Computed values

TlBaSn2N2 (thallium barium tin nitride) (P-3m1)
functional: r²SCAN+rVV10
shear modulus G: 18 GPa
E-modulus: 48 GPa

Be3BPON4 (P21)
functional: r²SCAN+rVV10
shear modulus G: 216 GPa
E-modulus: 507 GPa

Ca4Fe6Ni5 (P-62m)
functional: r²SCAN
shear modulus G: 27 GPa
E-modulus: 72 GPa

TiV2O7 (titanium vanadium oxide) (C2)
functional: r²SCAN
shear modulus G: 43 GPa
E-modulus: 109 GPa